First-principles data

With HSE06, we obtain for Cs2MnH5F (I4mm) (remark: doubtful: it includes the strain energy of another functional's geometry) an energy of mixing from Cs2MnF6 and Cs2MnH6 in the Fm-3m structure of -21.12 meV/atom.